Simulation summary

RPBE run on Ir5Sn7 in I4mm (remark: doubtful: it includes the strain energy of another functional's geometry) finished: E_form = -0.21 eV atom⁻¹
DFT-PBE run on NaLaHf2O6 in Cmmm finished: E_form = -3.18 eV atom⁻¹